Calculated properties

rhombohedral AgAlS2 (space group R-3m, No. 166) by DFT (r2SCAN) => unit-cell edge length a 3.529 Å, unit-cell parameter c 21.86 Å, crystal density 4.203 g/cc, mean NN distance 2.372 Å [lab value: AgAlS2 (chalcopyrite, I-42d): density = 3.94 g/cm³]
monoclinic K2Na2ZrS3Se (space group Cm, No. 8) by DFT (r2SCAN) => heat of formation -1.53 eV atom⁻¹